First-principles data

Formula & Symmetry & Method & Density [g/cm³] & Cohesive energy [eV/atom] & measured \\
\hline
GeSe2 & P21/c & r²SCAN+rVV10 & 4.63 & 3.45 & GeSe2 (orthorhombic): density 4.345 g/cm³; GeSe2 (phase not stated): cohesive energy 3.14 eV per atom (heats of formation) \\